First-principles data

We ran r²SCAN+D3(BJ) on the (001) facet of Bi₂Li₉Sb (Immm, #71) (14.0-Å-thick slab) and found that its E_vac − E_VBM is 3.99 eV.

We ran vdW-DF-cx on the (0001) facet of ilmenite-type cadmium metastannate (20.0-Å-thick slab) and found that its E_vac − E_VBM is 6.33 eV.